DFT results

- IrPt (P4/nmm), (100) surface, 6.8 Å film: HSE06 (remark: doubtful: it includes the strain energy of another functional's geometry) surface energy 2.66 J/m2
- MgCdO₂ (Pmmn), (010) surface, 9.0 Å film: r2SCAN+rVV10 surface energy 0.99 J/m2
- Au₅Zn₄Ge (P4/mmm), (110) surface, 4.5 Å film: PBEsol surface energy 0.75 J/m2
- MgRhCoSi (F-43m), (110) surface, 6.2 Å film: r2SCAN surface energy 1.62 J/m2
- AgCuF₆ (R3̄), (101̄0) surface, 4.5 Å film: r2SCAN+rVV10 (remark: doubtful: it includes the strain energy of another functional's geometry) surface energy 0.66 J/m2
- TiAgAl₂ (P4mm), (110) surface, 10.5 Å film: MS-B86bl (remark: doubtful: it includes the strain energy of another functional's geometry) surface energy 1.27 J/m2
- MgHf₂C (R3m), (112̄0) surface, 6.5 Å film: HISS (remark: doubtful: it includes the strain energy of another functional's geometry) surface energy 2.15 J/m2
- PtPdCu₂ (Fm3̄m), (110) surface, 10.5 Å film: PET-OMat-S (machine-learned potential) surface energy 1.51 J/m2
- SrMgGe (Pnma), (100) surface, 15.5 Å film: PBEsol surface energy 1.13 J/m2
- CuZn3Ga (Cmcm), (010) surface, 23.0 Å film: optPBE-vdW (remark: doubtful: it includes the strain energy of another functional's geometry) surface energy 0.94 J/m2
- MgIr₂In (Fm3̄m), (110) surface, 11.1 Å film: optB88-vdW (remark: doubtful: it includes the strain energy of another functional's geometry) surface energy 1.89 J/m2
- UAu₂ (P6/mmm), (101̄0) surface, 12.4 Å film: rVV10 (remark: not the ground state; doubtful: it includes the strain energy of another functional's geometry) surface energy 1.54 J/m2
- Ga₆P₅Sb (Cm), (010) surface, 11.7 Å film: PBEsol surface energy 0.91 J/m2
- AuSn₂Sb (R3̄m), (101̄0) surface, 4.8 Å film: HSE06 (remark: doubtful: it includes the strain energy of another functional's geometry) surface energy 0.33 J/m2
- Hf5NbRu4 (P4/mmm), (110) surface, 9.1 Å film: HSE06 (remark: doubtful: it includes the strain energy of another functional's geometry) surface energy 2.43 J/m2
- HfV₂Ga₄ (I4/mmm), (101) surface, 12.0 Å film: HSE06 (remark: doubtful: it includes the strain energy of another functional's geometry) surface energy 1.63 J/m2